First-principles data

adsorbed ScI2 on Al/Sc-terminated Al3Sc(111) by rev-vdW-DF2 → shortest Sc–Al bond length between adsorbate and surface 2.74 Å, shortest I–Sc bond length between adsorbate and surface 3.01 Å, Sc–I bond length in the adsorbate 2.81 Å